| Compound | Space group | Functional | Result |
|---|---|---|---|
| GaNi2La2 | Cmmm | r2SCAN meta-GGA | unscreened free-carrier plasma energy ħω_p 3.95 eV; minimum unscreened plasma energy over polarizations 2.76 eV; lowest plasmon excitation energy 12.15 eV; plasmonic FOM (−Re ε/Im ε) at 633 nm 0.13; solar-weighted absorptance of an optically thick sample 39 %; fraction of daylight transmitted by a 10-nm-thick film 22 % |
| Au3AgZr4 | P4mm | r2SCAN meta-GGA | imaginary part of the interband dielectric function at 0.5 eV 9.0; imaginary part of the interband dielectric function at 0.75 eV 10; imaginary part of the interband dielectric function at 1 eV 25; imaginary part of the interband dielectric function at 1.25 eV 29; imaginary part of the interband dielectric function at 1.5 eV 25; imaginary part of the interband dielectric function at 2 eV 24 |
| Ti3O(PO4)3 | P21/m | HSE06 hybrid DFT | magnitude of the largest Ti magnetic moment within atomic spheres 0.69 Bohr magnetons |
| SrCa2Bi2 | P-3m1 | r2SCAN+rVV10 | energy above hull (E_hull) 0.0 meV per atom; atomization energy per atom 3.38 eV atom⁻¹; density 5.18 g/cm3; ΔEf with SOC -1.065 eV atom⁻¹ |
| SrTa2O11P2 | R-3m | r2SCAN meta-GGA | in-plane (ab) electron effective mass 0.65 m₀; me*[001] 4.7 m₀ |
| Mn5MgO8 | I-4m2 | r2SCAN+U | in-plane (ab) electron effective mass 0.98 m₀; me*[001] 5.7 m₀ |
| Ga3Pt4Ca2As | P-4m2 | r2SCAN meta-GGA | imaginary part of the interband dielectric function at 3 eV 6.9; imaginary part of the interband dielectric function at 5 eV 6.3 |
| CsK3Ag2P2 | Pm | r2SCAN+rVV10 | energy separation between the two highest valence bands 0.14 eV |
| GaPtCa | P63/mmc | r2SCAN meta-GGA | g(EF) 0.60 per eV per atom |
| BaCu3Si | P4/nmm | r2SCAN meta-GGA | L* (CIELAB colour) 77; CIELAB a* 0.00; b* (CIELAB color) 7; CIELAB chroma C* 7 |
| VSn2F6 | P-3m1 | r2SCAN+U | E_form -2.53 eV atom⁻¹ |
| PuCeI4 | Imma | r2SCAN+U | mean atomic volume 43.2 Å^3/atom |
| SnCeLi2Br8 | P-1 | r2SCAN+rVV10 | cerium 5d occupation number per atom 2.0; cerium 4f occupation number per atom 1.0; Ce 4f-band center vs. VBM (occupied states) -1.50 eV; tin 5s occupation number per atom 1.9; Sn 5s-band center vs. VBM (occupied states) -4.89 eV; tin 5p occupation number per atom 1.4 |
| Zn3NiSc2 | R-3m | r2SCAN meta-GGA | abs. cross section per particle volume (small sphere in water, 400–700 nm) 21 μm²/μm³; abs. cross section per particle volume (small sphere in water, 700–1350 nm) 6.6 μm²/μm³ |
| PdSrS2 | Cmcm | r2SCAN meta-GGA | calculated direct gap Eg^dir 0.64 eV |
| Ni2CoSb6 | P-31m | r2SCAN meta-GGA | absorptive part ε2 of the interband dielectric function averaged from 800 to 2500 nm 28 |